At the HSE level, MoRh4Pt4 intermetallic [#139] (remark: doubtful: it includes the strain energy of another functional's geometry) shows a formation energy of -0.22 eV/atom. According to HSE, Y2ScZr3N6 (yttrium scandium zirconium nitride) [#12] has a density of states within about 0.4 eV of the Fermi level of 0.217 states/eV per atom. According to r2SCAN+D3(BJ)-ATM+SOC, SrLa2Rh9 [R-3m] has a density of states within about 0.4 eV of the Fermi level of 0.963 states/eV per atom. At the HSE level, the (100) surface of SrAg2SbAs [#129] (11.5 Å thick layer) shows a calculated band gap of 0.00 eV.